DFT results

r2SCAN with hybrid band edges run on amorphous Si₀.₈B₀.₂O₁.₉/Si interface (remark: a learned potential made the glass; this method failed its lab check) finished: CBO (Si₀.₈B₀.₂O₁.₉ minus Si) = 3.015 eV, VBO (barrier for holes from Si into Si₀.₈B₀.₂O₁.₉) = 5.987 eV